DFT results

| compound | space group | functional | volume [Å³ per atom] |
|---|---|---|---|
| AgAuBr4 | C2/c | HSE06+D3(BJ) | 27.0 |
| triclinic BaGe<sub>2</sub>O<sub>5</sub> (barium digermanate) | P-1 | r²SCAN | 12.4 |